{"compound": "Au2SnSb", "space_group": "Pmn21", "method": "G₀W₀@r2SCAN", "lifetime of electrons at 2 eV by G0W0 [fs]": 10.5, "inelastic mean free path of electrons at 2 eV by G0W0 [nm]": 7.3, "inelastic mean free path of electrons at 5 eV by G0W0 [nm]": 1.7, "lifetime of holes at 2 eV by G0W0 [fs]": 7.7, "inelastic mean free path of holes at 2 eV by G0W0 [nm]": 5.5}
{"compound": "ScTi3Mo3", "space_group": "R-3", "system": "start: r²SCAN", "method": "G₀W₀@r2SCAN", "lifetime of electrons at 2 eV by G0W0 [fs]": 5.6, "inelastic mean free path of electrons at 2 eV by G0W0 [nm]": 1.3, "lifetime of holes at 2 eV by G0W0 [fs]": 3.4, "inelastic mean free path of holes at 2 eV by G0W0 [nm]": 0.6, "inelastic mean free path of electrons at 5 eV by G0W0 [nm]": 0.4}
{"compound": "CdAl3Sb4", "space_group": "#121", "system": "start: r²SCAN", "method": "G₀W₀@r2SCAN", "lifetime of electrons at 2 eV by G0W0 [fs]": 24.8, "inelastic mean free path of electrons at 2 eV by G0W0 [nm]": 11.4, "lifetime of holes at 2 eV by G0W0 [fs]": 2.1, "inelastic mean free path of holes at 2 eV by G0W0 [nm]": 1.0, "inelastic mean free path of electrons at 5 eV by G0W0 [nm]": 1.4}
{"compound": "MgTaC2", "space_group": "#166", "method": "G₀W₀@r2SCAN", "lifetime of electrons at 2 eV by G0W0 [fs]": 11.5, "inelastic mean free path of electrons at 2 eV by G0W0 [nm]": 6.6, "inelastic mean free path of electrons at 5 eV by G0W0 [nm]": 1.4, "lifetime of holes at 2 eV by G0W0 [fs]": 2.8, "inelastic mean free path of holes at 2 eV by G0W0 [nm]": 1.2}
{"compound": "InTaS2", "space_group": "#194", "method": "G₀W₀@r2SCAN", "lifetime of electrons at 2 eV by G0W0 [fs]": 9.6, "inelastic mean free path of electrons at 2 eV by G0W0 [nm]": 5.6, "inelastic mean free path of electrons at 5 eV by G0W0 [nm]": 0.9, "lifetime of holes at 2 eV by G0W0 [fs]": 13.4, "inelastic mean free path of holes at 2 eV by G0W0 [nm]": 4.8}
{"compound": "Cu2Ag2Sn", "space_group": "R-3m", "system": "start: r²SCAN", "method": "G₀W₀@r2SCAN", "lifetime of electrons at 2 eV by G0W0 [fs]": 22.8, "inelastic mean free path of electrons at 2 eV by G0W0 [nm]": 20.9, "lifetime of holes at 2 eV by G0W0 [fs]": 23.9, "inelastic mean free path of holes at 2 eV by G0W0 [nm]": 10.3, "inelastic mean free path of electrons at 5 eV by G0W0 [nm]": 4.2}
{"compound": "TiGa3", "space_group": "#139", "system": "start: r²SCAN", "method": "G₀W₀@r2SCAN", "lifetime of electrons at 2 eV by G0W0 [fs]": 6.7, "inelastic mean free path of electrons at 2 eV by G0W0 [nm]": 2.1, "lifetime of holes at 2 eV by G0W0 [fs]": 9.9, "inelastic mean free path of holes at 2 eV by G0W0 [nm]": 6.5, "inelastic mean free path of electrons at 5 eV by G0W0 [nm]": 1.1}
{"compound": "ZrTaC2", "space_group": "#166", "method": "G₀W₀@r2SCAN", "lifetime of electrons at 2 eV by G0W0 [fs]": 10.5, "inelastic mean free path of electrons at 2 eV by G0W0 [nm]": 8.2, "inelastic mean free path of electrons at 5 eV by G0W0 [nm]": 1.4, "lifetime of holes at 2 eV by G0W0 [fs]": 16.9, "inelastic mean free path of holes at 2 eV by G0W0 [nm]": 12.3}
{"compound": "AgCd3", "space_group": "#221", "method": "G₀W₀@r2SCAN", "lifetime of electrons at 2 eV by G0W0 [fs]": 11.9, "inelastic mean free path of electrons at 2 eV by G0W0 [nm]": 20.9, "inelastic mean free path of electrons at 5 eV by G0W0 [nm]": 5.3, "lifetime of holes at 2 eV by G0W0 [fs]": 11.8, "inelastic mean free path of holes at 2 eV by G0W0 [nm]": 15.3}
{"compound": "Sn4S5", "space_group": "#87", "method": "G₀W₀@r2SCAN", "lifetime of electrons at 2 eV by G0W0 [fs]": 11.1, "inelastic mean free path of electrons at 2 eV by G0W0 [nm]": 6.5, "inelastic mean free path of electrons at 5 eV by G0W0 [nm]": 1.1, "lifetime of holes at 2 eV by G0W0 [fs]": 6.6, "inelastic mean free path of holes at 2 eV by G0W0 [nm]": 1.8}
{"compound": "AlSn2Ge2", "space_group": "#82", "system": "start: r²SCAN", "method": "G₀W₀@r2SCAN", "lifetime of electrons at 2 eV by G0W0 [fs]": 25.8, "inelastic mean free path of electrons at 2 eV by G0W0 [nm]": 14.0, "lifetime of holes at 2 eV by G0W0 [fs]": 2.8, "inelastic mean free path of holes at 2 eV by G0W0 [nm]": 1.3, "inelastic mean free path of electrons at 5 eV by G0W0 [nm]": 1.5}
{"compound": "Cu12Al17", "space_group": "#217", "system": "start: r²SCAN", "method": "G₀W₀@r2SCAN", "lifetime of electrons at 2 eV by G0W0 [fs]": 12.8, "inelastic mean free path of electrons at 2 eV by G0W0 [nm]": 7.0, "lifetime of holes at 2 eV by G0W0 [fs]": 13.1, "inelastic mean free path of holes at 2 eV by G0W0 [nm]": 6.0, "inelastic mean free path of electrons at 5 eV by G0W0 [nm]": 1.9}
{"compound": "CuAuTe", "space_group": "#62", "system": "start: r²SCAN", "method": "G₀W₀@r2SCAN", "lifetime of electrons at 2 eV by G0W0 [fs]": 7.4, "inelastic mean free path of electrons at 2 eV by G0W0 [nm]": 3.7, "lifetime of holes at 2 eV by G0W0 [fs]": 9.9, "inelastic mean free path of holes at 2 eV by G0W0 [nm]": 2.6, "inelastic mean free path of electrons at 5 eV by G0W0 [nm]": 1.7}
{"compound": "AcMg2Bi2", "space_group": "#164", "system": "start: r²SCAN", "method": "G₀W₀@r2SCAN", "lifetime of electrons at 2 eV by G0W0 [fs]": 4.2, "inelastic mean free path of electrons at 2 eV by G0W0 [nm]": 2.4, "lifetime of holes at 2 eV by G0W0 [fs]": 18.6, "inelastic mean free path of holes at 2 eV by G0W0 [nm]": 7.6, "inelastic mean free path of electrons at 5 eV by G0W0 [nm]": 0.7}
{"compound": "Sc2CuGa8", "space_group": "#123", "system": "start: r²SCAN", "method": "G₀W₀@r2SCAN", "lifetime of electrons at 2 eV by G0W0 [fs]": 12.1, "inelastic mean free path of electrons at 2 eV by G0W0 [nm]": 4.8, "lifetime of holes at 2 eV by G0W0 [fs]": 13.4, "inelastic mean free path of holes at 2 eV by G0W0 [nm]": 9.5, "inelastic mean free path of electrons at 5 eV by G0W0 [nm]": 1.1}
{"compound": "HfPtSb", "space_group": "F-43m", "method": "G₀W₀@r2SCAN", "lifetime of electrons at 2 eV by G0W0 [fs]": 2.2, "inelastic mean free path of electrons at 2 eV by G0W0 [nm]": 0.9, "inelastic mean free path of electrons at 5 eV by G0W0 [nm]": 0.8, "lifetime of holes at 2 eV by G0W0 [fs]": 16.4, "inelastic mean free path of holes at 2 eV by G0W0 [nm]": 7.1}
{"compound": "AgHgCd", "space_group": "#107", "method": "G₀W₀@r2SCAN", "lifetime of electrons at 2 eV by G0W0 [fs]": 18.1, "inelastic mean free path of electrons at 2 eV by G0W0 [nm]": 21.7, "inelastic mean free path of electrons at 5 eV by G0W0 [nm]": 5.2, "lifetime of holes at 2 eV by G0W0 [fs]": 12.6, "inelastic mean free path of holes at 2 eV by G0W0 [nm]": 16.3}
{"compound": "Ag3Au2", "space_group": "#139", "method": "G₀W₀@r2SCAN", "lifetime of electrons at 2 eV by G0W0 [fs]": 14.2, "inelastic mean free path of electrons at 2 eV by G0W0 [nm]": 21.1, "inelastic mean free path of electrons at 5 eV by G0W0 [nm]": 4.3, "lifetime of holes at 2 eV by G0W0 [fs]": 21.2, "inelastic mean free path of holes at 2 eV by G0W0 [nm]": 14.3}
{"compound": "ScHf", "space_group": "#129", "system": "start: r²SCAN", "method": "G₀W₀@r2SCAN", "lifetime of electrons at 2 eV by G0W0 [fs]": 3.0, "inelastic mean free path of electrons at 2 eV by G0W0 [nm]": 0.8, "lifetime of holes at 2 eV by G0W0 [fs]": 1.8, "inelastic mean free path of holes at 2 eV by G0W0 [nm]": 0.6, "inelastic mean free path of electrons at 5 eV by G0W0 [nm]": 0.2}
{"compound": "CuAu4Sn", "space_group": "R3", "system": "start: r²SCAN", "method": "G₀W₀@r2SCAN", "lifetime of electrons at 2 eV by G0W0 [fs]": 16.9, "inelastic mean free path of electrons at 2 eV by G0W0 [nm]": 15.4, "lifetime of holes at 2 eV by G0W0 [fs]": 22.7, "inelastic mean free path of holes at 2 eV by G0W0 [nm]": 4.3, "inelastic mean free path of electrons at 5 eV by G0W0 [nm]": 3.5}
{"compound": "PdAu3H", "space_group": "#123", "system": "start: r²SCAN", "method": "G₀W₀@r2SCAN", "lifetime of electrons at 2 eV by G0W0 [fs]": 14.5, "inelastic mean free path of electrons at 2 eV by G0W0 [nm]": 18.3, "lifetime of holes at 2 eV by G0W0 [fs]": 13.3, "inelastic mean free path of holes at 2 eV by G0W0 [nm]": 4.2, "inelastic mean free path of electrons at 5 eV by G0W0 [nm]": 3.5}
{"compound": "Mg2Ag3In", "space_group": "P-3m1", "method": "G₀W₀@r2SCAN", "lifetime of electrons at 2 eV by G0W0 [fs]": 18.3, "inelastic mean free path of electrons at 2 eV by G0W0 [nm]": 20.0, "inelastic mean free path of electrons at 5 eV by G0W0 [nm]": 3.9, "lifetime of holes at 2 eV by G0W0 [fs]": 11.0, "inelastic mean free path of holes at 2 eV by G0W0 [nm]": 12.1}
{"compound": "InSn2Bi", "space_group": "#59", "method": "G₀W₀@r2SCAN", "lifetime of electrons at 2 eV by G0W0 [fs]": 10.2, "inelastic mean free path of electrons at 2 eV by G0W0 [nm]": 13.5, "inelastic mean free path of electrons at 5 eV by G0W0 [nm]": 3.0, "lifetime of holes at 2 eV by G0W0 [fs]": 8.3, "inelastic mean free path of holes at 2 eV by G0W0 [nm]": 7.5}
{"compound": "In3Se4", "space_group": "#166", "system": "start: r²SCAN", "method": "G₀W₀@r2SCAN", "lifetime of electrons at 2 eV by G0W0 [fs]": 4.6, "inelastic mean free path of electrons at 2 eV by G0W0 [nm]": 1.9, "lifetime of holes at 2 eV by G0W0 [fs]": 15.2, "inelastic mean free path of holes at 2 eV by G0W0 [nm]": 5.8, "inelastic mean free path of electrons at 5 eV by G0W0 [nm]": 1.3}